Calculated properties

scheelite CaWO$_{4}$ by DFT (r2SCAN) -> total (electronic + ionic) dielectric constant ε$_{0}$ for screening of a point charge 10.3
La$_{2}$O$_{2}$Se (P$\bar{3}$m1, No. 164) by DFT (r2SCAN) -> total (electronic + ionic) dielectric constant ε$_{0}$ for screening of a point charge 16.1